Q: What does DFT (r2SCAN) give for an interstitial sodium atom in 2H-AlN (charge state +1)?
A: The Na-N bond length (3 nearest N atoms) is 2.10 angstrom, the Na–N bond-stretching force constant (3 nearest N neighbours) is 6.6 eV/Å², the Na-Al bond length (3 nearest Al atoms) is 2.20 angstrom, the Na–Al bond-stretching force constant (3 nearest Al neighbours) is 7.8 eV/Å², the 4th to 6th shortest Na–N interatomic distance is 2.29 angstrom and the Na–N stretching force constant for the 4th to 6th nearest N atoms is 2.1 eV/Å².